Within r²SCAN+rVV10, the reaction Al-O + H2 → Al-H + H-O of one molecule with one Al-O bond in Al$_2$O$_3$ glass (one typical site with d(Al–O) = 1.79 Å, CN(attacked Al) = 5 O, CN(leaving O) = 3 Al, ∠Al–O–Al = 121° and 129° to this bond, no molecule present yet) (remark: a learned potential made the glass) is found to have a Bader charge on the attacked Al atom of 2.50 e and a Bader charge on the leaving O atom of -1.66 e. atomic nitrogen incorporated interstitially just below the Si-terminated (021) facet of ZrSi$_2$ (axes c < a < b, 1.6 N atoms/nm², most stable site 2.58 to 5.16 Å deep) was studied in rev-vdW-DF2, where its largest host-lattice atomic displacement u$_{max}$ equals 0.29 Å and its deformation energy E$_{def}$ of the host lattice equals 0.74 eV.